PdCu2Sn4 (space group R-3m)
functional: hybrid DFT (HSE06)
bulk modulus B0: 81 GPa

RhPdZn2 (space group P4/mmm)
functional: DFT (PBEsol)
bulk modulus B0: 186 GPa

CdCuAs (space group No. 186)
functional: HSEsol
bulk modulus B0: 71 GPa

NbMnRuIr (space group F-43m)
functional: PET-OMat-S (machine-learned potential)
bulk modulus B0: 237 GPa

WTa2SiC4 (space group No. 156)
functional: MACE-MPA-0 (machine-learned potential)
bulk modulus B0: 196 GPa

LaSc5Al4 (space group P4/mmm)
functional: PET-OMat-S (machine-learned potential)
bulk modulus B0: 57 GPa

AlAuMg4 (space group No. 97)
functional: PET-OMAD-S (machine-learned potential)
bulk modulus B0: 56 GPa

Zr3MoCN3 (space group Amm2)
functional: DFT (PBEsol)
bulk modulus B0: 271 GPa

Cs5HBr4 (space group I4/m)
functional: DFT (PBEsol)
bulk modulus B0: 11 GPa

Au2AgSb2Sn (space group No. 115)
functional: PET-OMat-S (machine-learned potential)
bulk modulus B0: 69 GPa

SiTeS4 (space group No. 10)
functional: rev-vdW-DF2
bulk modulus B0: 35 GPa

IrCo5Sc2B4 (space group No. 65)
functional: PET-OMat-S (machine-learned potential)
bulk modulus B0: 223 GPa

NbRbS3 (space group No. 38)
functional: DFT (PBEsol)
bulk modulus B0: 42 GPa

Hg3Zn3La2Si2 (space group No. 5)
functional: SevenNet-0 (machine-learned potential)
bulk modulus B0: 60 GPa

Rh6Sc2B (space group No. 225)
functional: DFT (PBEsol)
bulk modulus B0: 221 GPa

Zn3Ga2O6 (space group R3m)
functional: PET-OMat-S (machine-learned potential)
bulk modulus B0: 150 GPa

Sn3STe3Se2 (space group No. 1)
functional: DFT (LDA)
bulk modulus B0: 38 GPa

Y2TaNbO8 (space group P2)
functional: HSEsol+SOC
bulk modulus B0: 169 GPa

CoRhBaP2 (space group No. 119)
functional: SevenNet-0 (machine-learned potential)
bulk modulus B0: 70 GPa

LaRuZnB2 (space group I-4m2)
functional: DFT (PBEsol)
bulk modulus B0: 123 GPa

Al5MoTi2 (space group No. 139)
functional: PET-OMAD-S (machine-learned potential)
bulk modulus B0: 129 GPa

TiZrW2N4 (space group No. 156)
functional: DFT (PBEsol)
bulk modulus B0: 322 GPa

PCl3 (space group P-1)
functional: PET-OMAD-S+D3(BJ) (machine-learned potential)
bulk modulus B0: 8 GPa

Zr2HfC2 (space group No. 166)
functional: PET-MAD-S 1.6 (machine-learned potential)
bulk modulus B0: 121 GPa

SnTaTiHf (space group No. 99)
functional: PET-OMat-S (machine-learned potential)
bulk modulus B0: 125 GPa

In2HgSe2 (space group No. 166)
functional: PET-OMAD-S (machine-learned potential)
remark: doubtful: it relaxed to a cell whose proportions differ from the given one's by over 8%
bulk modulus B0: 16 GPa

Rh4TiMg3 (space group No. 166)
functional: DFT (PBEsol)
bulk modulus B0: 150 GPa

CuIrSc (space group No. 63)
functional: hybrid DFT (HSE06)
bulk modulus B0: 151 GPa

GaZn2Y3 (space group No. 123)
functional: DFT (PBEsol)
bulk modulus B0: 69 GPa

Sn3SSe2 (space group No. 15)
functional: DFT (PBEsol)
bulk modulus B0: 57 GPa

HfZrRu2As2 (space group P-4m2)
functional: DFT (PBEsol)
bulk modulus B0: 164 GPa

SnAl5 (space group No. 65)
functional: PET-MAD-S 1.6 (machine-learned potential)
bulk modulus B0: 79 GPa